Simulation summary

formula  system  functional  remark  reaction energy E<sub>rxn</sub>, non-interacting separate adsorbates [eV]
the reaction Ni(Me-amd)* → Ni* + Me-amd* on Al/Ni-terminated NiAl(110) precovered with 4.3 CN per nm²  0.94 nm² cell, Me-amd: N,N'-dimethylacetamidinate  optB88-vdW//rev-vdW-DF2  this method puts whole depositions too far uphill; the surface itself rearranges; the layer rearranges into a higher form than its reference, and a lower one may exist; the search may have missed a lower arrangement of the layer  -0.41